| formula | space group | case | measured | functional | remark | work function φ [eV] |
|---|---|---|---|---|---|---|
| NbMoCr2N2 | P4mm | (1 1 0) face, 8.5 Å thin film | - | GGA-PBE | doubtful | 3.95 |
| TiSe2 | - | two-dimensional (2D) nanosheet | - | optB88-vdW | - | 5.53 |
| CoCu2 | C2/m | (100) surface, 12.2 Å film | - | GGA-PBEsol | - | 5.08 |
| Ga2Se2Te | R-3m | two-dimensional (2D) nanosheet, thickness of 2 layers | - | optB88-vdW | - | 5.51 |
| Ti | Fm-3m | (111) surface, 4.7 Å film | Ti (P63/mmc): work function 4.09 eV (mean of literature values) | GGA-PBEsol | - | 4.38 |
| WAlN2 | P3m1 | (11-20) face, 9.0 Å thin film | - | vdW-DF-C09 | - | 3.71 |
| Cu2Sb | P4/nmm | (100) surface, 6.1 Å film | - | revPBE | - | 4.48 |
| TaWSi4 | - | (010) thin film, ~8 Å thick ({001} of the parent tetragonal lattice) | - | r²SCAN | - | 4.32 |